DFT results

compound & symmetry & system & theory & remark & result \\
\hline
InAl2GaAs2P2 & Cm & - & HSE06 & - & calculated band gap 1.69 eV \\
Ga$_{2}$Se$_{2}$Te & I4$_{1}$md, no. 109 & under biaxial strain of -0.75% in the (001) plane & HSE06 & - & calculated band gap 2.64 eV \\
TaSn2S6 & R-3 & - & HSE06+D3(BJ) & - & calculated band gap 0.00 eV \\
LuMn$_{2}$Sn$_{2}$ & I4/mmm, no. 139 & under biaxial strain of -4.5% in the (100) plane & MACE-MPA-0 (machine-learned potential) & not the ground state & energy relative to the unstrained cell 18.75 meV/atom; mean in-plane stress, positive in tension -3.052 GPa \\
rhombohedral KNbO$_{3}$ & R3m, no. 160 & shear strain of +0.75% between the [11$\bar{2}$0] and [1$\bar{1}$00] directions & PBEsol & - & energy relative to the unstrained cell 0.160 meV/atom; shear stress 0.523 GPa \\
Ni$_{2}$CuAl & P4/mmm, no. 123 & - & PBEsol & - & density 7.734 g/cm³; mean distance to the nearest neighbour 2.477 Å; lattice constant a 3.652 Å; lattice constant c 3.346 Å; mean distance from the Ni site to its 8 nearest neighbours 2.477 Å \\
MgB$_{2}$GeO$_{6}$ & R$\bar{3}$, no. 148 & - & PET-MAD-S 1.6 (machine-learned potential) & - & volume 8.7 Å³/atom \\
FeNi6 & R-3m & - & r²SCAN-L & doubtful: it includes the strain energy of another functional's geometry & formation energy 0.00 eV/atom \\
C$_{2}$F$_{3}$N & Cmc2$_{1}$, no. 36 & pressurized to 3 GPa & r²SCAN+D3(BJ) & doubtful & hole mass (harmonic mean over directions) 6.407 m_e \\
SrY$_{2}$S$_{3}$ & Immm, no. 71 & - & HSE06 & doubtful: it includes the strain energy of another functional's geometry & formation energy -2.17 eV/atom \\
Al$_{2}$Te$_{3}$ & I4$_{1}$md, no. 109 & - & r²SCAN & - & volume 35.9 Å³/atom \\
Ba$_{3}$Zn$_{2}$Pb$_{2}$Ge$_{2}$ & Cm, no. 8 & - & PBEsol & - & density of states within about 0.2 eV of the Fermi level 0.254 states/eV per atom; shear modulus (Hill average) 26.57 GPa; Young's modulus (Hill average) 65.25 GPa; Poisson's ratio (Hill average) 0.228; longitudinal speed of sound in a polycrystal 3.333 km/s; transverse speed of sound in a polycrystal 1.979 km/s \\